First-principles data

According to r2SCAN+rVV10, Na4Sc3UTe8 [R-3m] has a mean Bader charge on sodium atoms of 0.85 e, a mean Bader charge on scandium atoms of 1.72 e, a mean Bader charge on uranium atoms of 1.70 e and a mean Bader charge on tellurium atoms of -1.28 e.